Calculated properties

freestanding (01-12)-oriented α-Al2O3 (corundum structure, R-3c) film 8 cation layers thick, indexed in a 4.8 × 4.8 × 13.0 Å basis, double-sided H2O adsorption, 2 per side per 24 Å² cell
functional: r2SCAN+rVV10
remark: not checked against measurements
tensile (+) or compressive (−) surface stress along the cell's 4.75 Å axis: 1.39 N/m
diagonal component of the surface stress tensor perpendicular to the 4.75 Å lattice vector (tension taken as positive): -0.38 N/m
absolute off-diagonal component of the surface stress tensor, with one axis along the 4.75 Å cell edge: 0.61 N/m